Simulation summary

Q: What does PBEsol give for intermetallic Lu2Cu2In (space group P4/mbm)?
A: The volume is 19 Å³/atom.

Q: What does r2SCAN give for NaIrS2 (space group P-3m1)?
A: The volume is 18 Å³/atom.

Q: What does MACE-MPA-0 (machine-learned potential) give for hafnium titanium oxide (HfTiO) (space group P2/m)?
A: The volume is 14 Å³/atom.

Task: estimate the SOGGA result for molybdenum tungsten antimonide (MoWSb3) (space group Cm).
Answer: volume 20 Å³/atom